- bare (0001)-oriented ruthenium surface, Ti atom (bonded to 4 I, and to Ru of the surface) of intact adsorbed TiI4, at a coverage of 0.99/nm²: r²SCAN ΔSCF on r²SCAN+rVV10 geometries (remark: its lab check passed, but had no case like this; partly dissociated, with a bond stretched by over 18%; its calibration, in a metal, may not carry over; at best metastable, as a reacted form is lower; less sure for a transition metal in a compound) EB(Ti 2p3/2) (EF = 0, calibrated to one experimental line) 454.31 eV
- amorphous Ga-Zn oxide (Ga:Zn = 2:1), O atom (bonded to 3 Ga; 3.72 Å from the defect) at interstitial H (charge -1; as a hydroxyl; nearest metals Ga at 2.5 Å, Zn at 2.5 Å, Ga at 2.5 Å, Ga at 2.7 Å and Ga at 2.8 Å): HSE06 on r²SCAN geometries (remark: such values missed their lab check; a learned potential made the glass; metals trap two of the electrons) NQCC C_Q for ¹⁷O 6.37 MHz
- the aqueous cleavage of the Ge-Si bond of GeH2F-SiH3 (a cluster model of SiGe) by HF, 3 further explicit waters, etchant at 1 mol/L, direct path with no adduct: r²SCAN-D4/SMD//B3LYP-D4 (remark: this method missed its lab check) Gibbs free energy of the reactant complex relative to the separated reactants at 25 °C 19.8 kJ mol⁻¹, free-energy barrier from the separated reactants at 25 °C for forming Ge–F and breaking Ge–Si with 3 H transfers 151.6 kJ mol⁻¹, G(product complex) − G(separated reactants) at 25 °C -1.1 kJ mol⁻¹
- free-standing (001) slab of antipolar orthorhombic (Pbca) Hf0.5Zr0.5O2 with 6 cation layers, indexed on a 10.0 × 5.2 × 5.1 Å cell, Hf and Zr in alternate planes, bare, doped with 1 Si for Hf per 53 Å² cell, dopants in the second cation layer: r²SCAN on r²SCAN+rVV10 geometries (remark: the same calculation in r2SCAN+rVV10 missed its lab check) segregation energy E_seg with respect to the middle of the film (negative values favor segregation) -1.447 eV per Si